First-principles data

| crystal | symmetry | system | method | result |
|---|---|---|---|---|
| BN | - | Ge dopant on a N site in a sheet, site fraction 1/16 | optB86b-vdW | conduction band minimum below the vacuum level 4.83 eV |
| Ga2TeSe | P-6m2 | neutral interstitial Li atom, 32-atom supercell | r2SCAN+D3(BJ) | maximum change in position of a host atom 0.091 angstrom |